| compound | space group | functional | formation energy from the elements [eV atom⁻¹] |
|---|---|---|---|
| rhombohedral Al2CS | R3m | DFT-PBEsol | -0.45 |